Formula, Method, E_vac − E_VBM (HSE06) [eV], Electron affinity (EA) from the HSE06 hybrid functional [eV]
B3 lithium chloride(110) surface, "HSE06, with the vacuum from r2SCAN", 8.57, 1.19